tetragonal Ca5In2Sn [I4/mcm, tetragonal]; r2SCAN; 450 nm reflectance 55 %; 550 nm reflectance 57 %; 633 nm reflectance 52 %; 650 nm reflectance 53 %
monoclinic Mg2Ag2In [C2/c, monoclinic]; r2SCAN; 450 nm reflectance 77 %; 550 nm reflectance 69 %; 633 nm reflectance 69 %; 650 nm reflectance 69 %
hexagonal Y3Pd2PtIn3 [P-62m, hexagonal]; r2SCAN; 450 nm reflectance 50 %; 550 nm reflectance 48 %; 633 nm reflectance 50 %; 650 nm reflectance 50 %
monoclinic BaBi2 [P21/m, monoclinic]; r2SCAN+rVV10; 450 nm reflectance 51 %; 550 nm reflectance 49 %; 633 nm reflectance 48 %; 650 nm reflectance 48 %
tetragonal ZnGa2Al [P4/mmm, tetragonal]; r2SCAN; 450 nm reflectance 92 %; 550 nm reflectance 92 %; 633 nm reflectance 91 %; 650 nm reflectance 90 %
Ir [P63/mmc]; r2SCAN; 450 nm reflectance 72 %; 550 nm reflectance 74 %; 633 nm reflectance 79 %; 650 nm reflectance 79 %
orthorhombic Hf2Cu5Zn5 [Pmmm, orthorhombic]; r2SCAN; 450 nm reflectance 45 %; 550 nm reflectance 58 %; 633 nm reflectance 64 %; 650 nm reflectance 65 %
MnIr7 [Fm-3m]; r2SCAN; 450 nm reflectance 70 %; 550 nm reflectance 70 %; 633 nm reflectance 74 %; 650 nm reflectance 74 %
orthorhombic NbGe [Cmcm, orthorhombic]; r2SCAN; 450 nm reflectance 47 %; 550 nm reflectance 52 %; 633 nm reflectance 52 %; 650 nm reflectance 51 %
rutile TaO2 [P42/mnm]; r2SCAN; 450 nm reflectance 36 %; 550 nm reflectance 36 %; 633 nm reflectance 36 %; 650 nm reflectance 36 %
CaGaAl [P-6m2]; r2SCAN; 450 nm reflectance 41 %; 550 nm reflectance 63 %; 633 nm reflectance 68 %; 650 nm reflectance 67 %
tetragonal Hf2VAuN [P4/mmm, tetragonal]; r2SCAN; 450 nm reflectance 53 %; 550 nm reflectance 49 %; 633 nm reflectance 48 %; 650 nm reflectance 49 %